Calculated properties

Within r2SCAN with semicore states, an In atom (bonded to 5 O at 2.08 to 2.23 Å) in InGaZnO<sub>4</sub> in a low-density amorphous state at 5.24 g/cm³ (defect-free, melt-quenched sample 5) (remark: such values missed their lab check, which had only other elements; a learned potential made the glass) is found to have a C_Q(¹¹⁵In) of 177 MHz.
An In atom (bonded to 6 O; 3.95 Å from the defect) at interstitial H (charge +1; as a hydroxyl; nearest metals Zn at 2.5 Å, In at 2.6 Å, In at 2.7 Å, In at 2.9 Å and In at 3.2 Å) in a-InGaZnO (In:Ga:Zn = 2:1:1) was studied in DFT-r2SCAN (remark: such values missed their lab check, which had only other elements; a learned potential made the glass; the sign means little, as η is near 1), where its C_Q(¹¹⁵In) equals -217 MHz and its asymmetry parameter η of the electric field gradient tensor equals 0.93.